compound, symmetry, theory, result
Cs4HfS4 (cesium hafnium sulfide), "I-42m, No. 121", r2SCAN+SOC, spin splitting ΔE_VB 7 meV; spin-splitting energy ΔE (CB) 5 meV; coefficient α of the linear-in-k spin splitting in the conduction band 0.12 eV Å
K2HgSe, Fm-3m, r2SCAN+SOC, spin splitting ΔE_VB 0.00 meV; spin-splitting parameter α of the valence band 0.00 eV Å; spin-splitting energy ΔE (CB) 0.00 meV; coefficient α of the linear-in-k spin splitting in the conduction band 0.00 eV Å